Calculated properties

ordered Ga0.5Al0.5As(010) surface (Cm, No. 8), 6.0 Å thick film
functional: GGA-PBEsol
ionization energy: 5.40 eV

HfO2 (Pbca), (001) surface, 10.1 Å film
functional: GGA-PBEsol
ionization energy: 7.22 eV

ScSbSeTe2 (R3m, No. 160), isolated sheet, 1L
functional: PBE+D3(BJ)
remark: doubtful
ionization energy: 5.69 eV

ZrSiC2(10-10) surface (P6_3mc, No. 186), 8.5 Å thick film
functional: GGA-PBE
ionization energy: 3.11 eV

CuPt-ordered InGaP2 (R3m), (11-20) surface, 8.0 Å film
functional: DFT-LDA
ionization energy: 5.46 eV

Si(001) surface (Ia-3, No. 206), 6.7 Å film with H-terminated surfaces
functional: rev-vdW-DF2
ionization energy: 4.49 eV

Sr4CuCoN4(100) surface (C2/m, No. 12), 18.6 Å thick film
functional: GGA-PBE
ionization energy: 1.31 eV

HgZn4Se3Te2(11-20) surface (R3m, No. 160), 6.2 Å thick film
functional: r2SCAN meta-GGA
ionization energy: 5.61 eV

CoCl2, sheet
functional: r2SCAN meta-GGA
ionization energy: 6.71 eV

WV2MoO10 (P-4, No. 81), isolated sheet, 1L
functional: vdW-DF-C09
ionization energy: 5.48 eV

CuTe2Cl (P2_1/c, No. 14), isolated sheet, 3-layer
functional: PBE+D3(BJ)
ionization energy: 5.02 eV

alpha-cristobalite-like CO2 (P41212), (001) surface, 9.9 Å film
functional: GGA-PBE
ionization energy: 9.15 eV